{"formula": "CHf4S5Zr2", "sg": "Cm", "xc": "MACE-MPA-0 (machine-learned potential)", "formation energy [eV/atom]": -1.33}